Computed values

compound & space group & case & method & remark & result \\
\hline
HfTe & #129 & nanosheet, 2-layer & MS0 & - & work function 3.46 eV \\
PbMn2O6 & P-31m & V substituting for Mn, 1 in 6 & DFT-r2SCAN & not the ground state & substitutional energy -2.16 eV \\
TaWN$_2$ & #156 & - & DFT-r2SCAN & - & atomic volume 12.4 A^3/atom \\
Pb$_4$MgTe$_2$SSe$_2$ & #107 & - & GW (G0W0 from r2SCAN) & - & calculated band-gap energy 0.87 eV \\
PbCd$_5$S$_3$Se$_3$ & #8 & neutral selenium interstitial, 36 atoms per supercell, pure elements as reference & DFT-r2SCAN & - & E$_f$ 0.96 eV \\
LaRuGeSi$_2$ & #107 & lutetium atom occupying a lanthanum lattice site, 1 out of 9 & DFT-HSE06 & - & electronic DOS in a window of about ±0.4 eV centered on the Fermi energy 0.294 states/eV per atom \\
ordered Sr$_3$In$_{0.5}$Al$_{0.5}$ & #139 & (100) slab, 5.7 Å thin film & DFT-HSE06 & doubtful: it includes the strain energy of another functional's geometry & surface energy γ 0.41 J/m^2 \\
Mg$_2$AgAlSe$_4$ & #121 & - & DFT-PBEsol & without LO-TO splitting & maximum zone-center phonon frequency (no LO-TO splitting) 350 1/cm \\
TaNbMo$_2$P$_4$ & #156 & - & MACE-MPA-0 (machine-learned potential) & - & incompressibility 218 GPa \\
TiNb$_4$TaC$_6$ & #1 & neutral carbon vacancy (next to 5 Nb and 1 Ta), 36 atoms per supercell, pure elements as reference & DFT (LDA) & doubtful: it includes the strain energy of another functional's geometry & E$_f$ 0.29 eV \\
HfCoSi$_2$ & #63 & (001) slab, 3.9 Å thin film & DFT-PBEsol & - & surface energy γ 1.81 J/m^2 \\
MnAl12 & Im-3 & - & optB88-vdW & - & electronic DOS in a window of about ±0.4 eV centered on the Fermi energy 0.296 states/eV per atom \\